First-principles data

We ran HSE06+D3 on Mg₂TeBr₂ [R-3m] and found that its formation energy is -1.37 eV atom⁻¹.

We ran HSE06 on tetragonal TlInTe₂ and found that its computed E_g is 0.95 eV. In experiments on TlInTe2 (I4/mcm), the band gap is 0.86 eV (indirect).